DFT results

| formula | symmetry | system | method | remark | result |
|---|---|---|---|---|---|
| Ir(111), with a quarter layer of O in fcc hollows (2×2) | - | Si atom (bonded to O and 3 C) of intact adsorbed SiMe3(OMe), coverage 0.98 per nm² | r2SCAN ΔSCF on r2SCAN+rVV10 geometries | not checked against measurements; a bond of the surface opens | core-level Si 2p3/2 binding-energy shift (relative to Si bonded to O and 3 C in gaseous SiMe3(OMe), after adding the adsorbate-free surface's work function) 0.00 eV; initial-state part of the Si 2p3/2 shift (relative to Si bonded to O and 3 C in gaseous SiMe3(OMe), after adding the adsorbate-free surface's work function) 1.69 eV; final-state (screening) part of the Si 2p3/2 shift (relative to Si bonded to O and 3 C in gaseous SiMe3(OMe), after adding the adsorbate-free surface's work function) -1.69 eV |
| [In(C2H4N4)(OH)(H2O)4]²⁺ in aqueous solution | - | octahedral, singlet, ligand bound by 1 ring N, protonated at ring N; ligand, in any protonation state: 3-amino-1,2,4-triazole | ωB97M-V/SMD//B3LYP-D4 with no outer waters | - | In IAO atomic charge 1.62 e; intrinsic atomic orbital charge on the 3-amino-1,2,4-triazole ligand 0.32 e; IAO group charge averaged over the water ligands 0.16 e; IAO charge on the hydroxide ligand -0.59 e; IAO charge on the most positive H 0.442 e |
| C substituting for Si at the (011) twin boundary in C54 TiSi2 | - | substituting for Si 1.1 Å from the boundary plane, one solute atom per 1.13 nm², with a the shortest axis and c the longest | r²SCAN | not checked against measurements | segregation energy relative to a substitutional site in bulk TiSi2 (negative = favorable segregation) -0.54 eV |
| gaseous BHBr2 | - | name: dibromoborane | r2SCAN-D4//ωB97X-D3(BJ) | this method's mean absolute error is over its lab check's limit | vertical ionization energy 10.49 eV |
| non-crystalline In-Zn oxide of metal composition In:Zn = 1:1 | - | O atom (bonded to 4 In; 2.97 Å from the defect) at an O vacancy holding one H (charge +1; as H on metal; the missing O was bonded to 2 In and 1 Zn; nearest metals Zn at 1.9 Å, In at 1.9 Å, In at 2.1 Å, Zn at 3.4 Å and Zn at 3.5 Å) | LAK on r2SCAN geometries | such values missed their lab check; a learned potential made the glass | ¹⁷O quadrupole coupling constant (C_Q) 0.64 MHz |
| amorphous Si3N4 with 4.3 NH2 and 4.3 NH per nm² versus amorphous SiO2 with 4.1 OH per nm² | - | initial uptake of tricarbonyl(trimethylenemethane)ruthenium after the inhibitor acetic acid (100 Pa; a full layer wherever it stays), precursor at 10 Pa | transition-state theory on optB88-vdW//r2SCAN+rVV10 (no better than guessing on published processes) | r2SCAN+rVV10 missed its lab check on sticking probabilities; first steps on ideal surfaces, not a film's selectivity; one patch of a glass that a learned potential made; the limits are for a further step that takes 1 s or no time; the reference surface relaxed to a lower form; the slab has a lower form; this approach missed its lab check on selectivity; uptake on Si3N4 is rough; uptake on SiO2 may be too high | lower end of the estimated range of log10 of the Si3N4 versus SiO2 uptake-rate ratio at 150 °C -0.8; log10(r_Si3N4/r_SiO2) upper bound (150 °C) 0.7 |
| TiAl3 | I4/mmm | Hf in solid solution, rich conditions defined by equilibrium with the elemental solids or by vacancy formation energies falling to zero, other intermetallic or compound phases disregarded | r²SCAN | this method missed its lab check; this route is in doubt | Q (V_Al mechanism, equilibrium, Ti-rich, from the most stable site) 3.13 eV; equilibrium activation energy Q for diffusion via Al vacancies in the Al-rich limit, measured from its lowest-energy site 5.86 eV |
| hexagonal GeO2 | - | point defect B_i, Δμi = 0 for all elements, relative to the elemental phases | rev-vdW-DF2 with HSE06 band edges | a lower state may be missing; not converged with the cell's size; the guest may have taken a host atom's site; not checked against measurements | energy of defect formation with the Fermi level at the gap centre -2.07 eV; favoured charge state with the Fermi energy at the middle of the band gap 1 e |
| amorphous InGaZnO4 with 6.9 OH groups/nm² | - | F atom (bonded to Mo, and to In of the surface; one of 2 alike) of intact adsorbed MoF6, adsorbate coverage of 0.86 per nm² | r2SCAN+rVV10 | one small patch, and a learned potential made the glass; the surface is metastable, as it has a lower form; at best metastable, as a reacted form is lower; a bond of the surface opens | internuclear distance of the fluorine-molybdenum bond 2.09 Å; d(F–In_surf) 2.18 Å; height relative to the topmost heavy atom of the surface before adsorption 0.1 Å |
| gaseous PtI2 | - | name: platinum diiodide | ωB97M-V//ωB97X-D3(BJ) | the ion may have a lower form | ΔE_relax (cation, neutral geometry → cation geometry) -0.24 eV |
| Σ43 (761)[-111] symmetric tilt grain boundary in bcc Ta | - | - | RPBE | the same calculation in r2SCAN missed its lab check; may depend on the cell's size | interfacial energy of the grain boundary 0.935 J/m^2 |
| hydroxylated monoclinic ZrO2(-111), with 4.5 bridging OH per nm² | - | (cyclopentadienyl)trimethoxohafnium adsorbed, 1.33 nm² cell, gas at 10 Pa | transition-state theory on optB88-vdW//r2SCAN+rVV10 | not checked against measurements; includes a rearrangement of the surface | log10 of the equilibrium fractional coverage by the intact molecule at 250 °C, ignoring reactions 0.0 |
| gas-phase reaction NbCl4(NHMe) → NbCl4 + NHMe | - | - | PBE0-D3(BJ) | not checked against measurements | DH_298 (bond dissociation enthalpy) 247.5 kJ mol⁻¹; reaction entropy at 298 K and 1 bar 174 J/(mol K) |
| wurtzite AlN with Y on 33.3% of the cation sites | - | (0001) film at -3% biaxial strain, one quasi-random Al32Y16N48 cell | GGA-PBEsol | not checked against measurements | cell length a 3.250 Å; lattice parameter c 5.326 Å |
| polar orthorhombic (Pca21) ZrO2 with Sc on 6.25% of the cation sites and compensating vacancies on 1.56% of the O sites | - | uniform switching with polar-spacer interchange, (001) film, ε_biax = +2%, one quasirandom Zr30Sc2O63 cell | r2SCAN+rVV10 | - | transition-state cell volume normalised by the number of cation sites 35.09 Å^3; theoretical electronic band gap (at the transition state) 3.95 eV |
| the gas-phase reaction [Au(triaz)]2 → 2 Au(triaz) | - | triaz: 1,3-diisopropyltriazenido | ωB97M(2)//PBE0-D3(BJ) | not checked against measurements | reaction enthalpy for dissociation at 298 K 471.5 kJ mol⁻¹ |
| clean GaN(10-10) | - | Cl atom (bonded to Ga of the surface) of reacted BCl3 (split into BCl2 (on N) and Cl (on Ga)), adsorbate coverage of 1.01 per nm² | r2SCAN on r2SCAN+rVV10 geometries | other products may be lower | Q_Bader of Cl (ground state) -0.64 e; final-state Bader charge of Cl, including the core-hole charge 0.08 e; Bader electron gain ΔN of the adsorbate in response to core ionization (overestimates the transferred charge) 0.25 |
| amorphous oxide with a metal composition of In:Ga:Zn = 5:1:6 | - | O atom (bonded to 1 In and 3 Zn; 3.62 Å from the defect) at an O vacancy (charge 0; the missing O was bonded to 2 In and 1 Ga; nearest metals Ga at 1.5 Å, In at 1.8 Å, Zn at 3.2 Å, In at 3.3 Å and Zn at 3.4 Å) | r²SCAN | not checked against measurements; a learned potential made the glass; includes a lasting rearrangement of the glass; with the core hole its sign may differ | O 1s binding energy shift without final-state effects, relative to the O average in the defect-free film -0.05 eV; O 1s binding energy shift without final-state effects, relative to the same atom in the absence of the defect -0.11 eV |
| P_Ge at a Ge dangling-bond site backed by three Ge atoms near the Ge(001)/Al2O3 interface | - | 0.5 Å above the lower Ge(001)/Al2O3 interface, in the Ge, interface 2 | r²SCAN | one site in one model; not checked against measurements | passivation reaction energy (negative if exothermic) exchanging atoms with black P and Ge (Fermi level at mid-gap of Ge) -0.58 eV |
| an O vacancy near the interface of amorphous SiO2 on amorphous InGaZnO4 | - | 4.2 Å into the amorphous InGaZnO4 from interface 1, at a site bonded to 1 Ga + 2 In, Fermi level at the VBM of amorphous InGaZnO4, against O2 molecules | r²SCAN | one site in one model; not converged with the cell's size; not checked against measurements | defect formation energy in charge state 0 3.69 eV |
| clean W(110) surface | - | reaction Si2Cl6 → Si2Cl5* + Cl* at a full inhibitor layer of (dimethylamino)trimethylsilane (bound by SiMe3(NMe2) → SiC5H14N* + ½ H2; 2.0 per nm²), 1.48 nm² supercell, gas pressure 10 Pa | transition-state theory on rev-vdW-DF2//r2SCAN+rVV10 | not checked against measurements; from a constrained structure, not a true saddle; other bonds change too; the inhibitors move aside, over an unknown barrier; the rate leaves out the wait in a deeper state, so may be far too fast; the top may be a constrained point on the way into the layer; with estimated vibrations | log₁₀ of the net reaction rate per surface site (s⁻¹) at 250 °C, side reactions ignored -10.4; log₁₀ of the net reaction rate per surface site (s⁻¹) at 400 °C, side reactions ignored -8.3; log₁₀ of the net reaction rate per surface site (s⁻¹) at 550 °C, side reactions ignored -6.9 |
| gas-phase dissociative ionization e⁻ + InMeCl → InMe⁺ + Cl + 2 e⁻ | - | - | B2GP-PLYP-D3(BJ)//ωB97X-D3(BJ) | not checked against measurements | thermodynamic threshold (T = 0 K) 10.03 eV |
| wz-Al0.67Sc0.33N with a cation-site Y concentration of 12.5% | - | relaxed lattice parameters and positions (zero stress), one Al26Sc16Y6N48 SQS, no configurational averaging | GGA-PBEsol | - | open-circuit LA velocity along c, vL^D 7.77 km s⁻¹ |
| CH3NHCH2* → CH3NHCH* + H* on Mo(110) | - | - | optB88-vdW//rev-vdW-DF2 | the same calculation in rev-vdW-DF2 missed its lab check | activation energy (Ea) relative to the adsorbed reactant state 0.60 eV |
| the gas-phase dissociative electron attachment e⁻ + GeMe3(OtBu) → GeMe2(OtBu) + CH3⁻ | - | - | r2SCAN-D4//ωB97X-D3(BJ) | not checked against measurements | thermodynamic threshold (T = 0 K) 3.20 eV |
| the gas-phase reaction GaH2(OEt) → GaH3 + MeCHO | - | - | r2SCAN-D4//PBE0-D3(BJ) | not checked against measurements; the saddle lies below the separated products | enthalpy of activation at 298 K (one step) 107.3 kJ mol⁻¹ |
| Si(100)-(2×1)-H phase with all dimers doubly occupied as H–Si–Si–H | - | band of the antisymmetric Si-Cl stretch of Cl bonded to Si (one mode per cell) at the reacting site after the step Si-H* + Si(nPr)Cl3 → Si-Si(nPr)Cl2* + HCl, A_cell = 1.2 nm² | r2SCAN+rVV10 | the product may have lower forms | harmonic frequency ω 545 cm^-1; ω_harm (D in place of H) 543 cm^-1 |
| Ga-substituted m-phase ZrO2 (P21/c) with a Ga cation fraction of 6.25% and a compensating O-vacancy fraction of 1.56% | - | relaxed lattice parameters and positions (zero stress), one Zr30Ga2O63 SQS, no configurational averaging | HSE06 on r2SCAN+rVV10 geometries | not checked against measurements | theoretical electronic band gap (counting any defect levels) 5.18 eV |
| beta-Si3N4 (0001) surface, 6.0 NH2/nm² + 6.0 NH/nm² | - | reaction N-AlMe2* + NH3 + NH3 → N-AlMe(NH2)* + CH4 + NH3 (co-reactant's ligand exchange; following N-H* + AlMe3 → N-AlMe2* + CH4; the grafted Al is bonded to one N and two NH2 of the surface), lateral cell area of 1.50 nm² | transition-state theory on HSE06-D3(BJ)//r2SCAN+rVV10 | r2SCAN+rVV10 missed its lab check on barriers | log10 of the rate constant in s⁻¹ from the adsorbed state at 100 °C -8.6; log10 of the rate constant in s⁻¹ from the adsorbed state at 200 °C -4.4; log10 of the rate constant in s⁻¹ from the adsorbed state at 300 °C -1.7; log10 of the rate constant in s⁻¹ from the adsorbed state at 400 °C 0.2 |
| Cu impurity at the (11-21) symmetric tilt boundary with [1-100] tilt axis in hexagonal close-packed Ru | - | substituting for Ru on the boundary plane, one solute atom per 0.84 nm² | r²SCAN | this method missed its lab check | solute binding energy relative to a substitutional site in bulk Ru, negative if bound -0.48 eV |
| gaseous SbFBr | - | name: bromofluoroantimony | CCSD(T)//ωB97X-D3(BJ) | not checked against measurements; a ground state's spin is unsure | EA_ad 1.73 eV; VDE of the anion 1.81 eV |
| aqueous-phase reaction of water with SiH2(OH)–OSiH3 (hydrogen silsesquioxane cluster model) that breaks the Si–O bond | - | associative pathway in pure water, 3 extra explicit H2O | r2SCAN-D4/SMD//B3LYP-D4 | this method missed its lab check; in ωB97M-V/SMD it lies below a neighboring minimum, so is no barrier from that side | Gibbs free energy of the first transition state (Si-O bond formation and 2 H transfers) relative to the separated reactants at 25 °C 62.4 kJ mol⁻¹; Gibbs energy of the Si–O cleavage/H-transfer transition state TS2 at 25 °C relative to the reactants at infinite separation 63.5 kJ mol⁻¹ |